DFT results

According to scalar-relativistic r²SCAN, a two-atom system of uncharged Cs and Ta in free space (lowest-energy electronic state found) has an excitation energy from the lowest to the next electron configuration found at 1.1 Å of 0.86 eV, an excitation energy from the lowest to the next electron configuration found at 1.2 Å of 0.57 eV, an excitation energy from the lowest to the next electron configuration found at 1.3 Å of 0.27 eV, an excitation energy from the lowest to the next electron configuration found at 1.4 Å of 0.18 eV, an excitation energy from the lowest to the next electron configuration found at 1.5 Å of 0.76 eV and an excitation energy from the lowest to the next electron configuration found at 1.6 Å of 0.94 eV.

At the r²SCAN+rVV10 level, cerium-doped tetragonal-phase Hf0.5Zr0.5O2 (P42/nmc), doping level 12.5% of cation sites (ε_xx = ε_yy = 0% referred to the polar phase's (001) plane, this phase's own lowest-energy orientation, one SQS realization, Hf14Zr14Ce4O64) shows an average Bader charge of Ce of 2.42 e, an average Bader charge of Hf of 2.73 e, an average Bader charge of Zr of 2.70 e and an average Bader charge of O of -1.34 e.

According to HSE06 on r²SCAN geometries, heavily fluorine-doped SnO2 (P42/mnm) with 1.56% oxygen-site substitution (8.6×10²⁰ cm⁻³) (neutral dopants on a regular lattice, r2SCAN cell of the dopant-free crystal, SOC off) (remark: this method missed its lab check) has a theoretical electron-induced band gap change in the pristine host (jellium model, equal carrier density) of -0.086 eV, an optical band gap widening (undoped host, same electron concentration, jellium background) of 1.238 eV, an optical mass m_opt with the donors replaced by host atoms and jellium at the same free-electron count of 0.354 m₀ and an unscreened plasma energy ħω_p of the undoped host at the same electron density in jellium of 1.83 eV.

At the r²SCAN+rVV10 level, single K atom on freestanding 1T-TiS2 monolayer with two S vacancies at nearest sites on opposite faces (remark: not checked against measurements; the empty opening is metastable) shows a penetration barrier through the sheet from the landing site of 2.40 eV.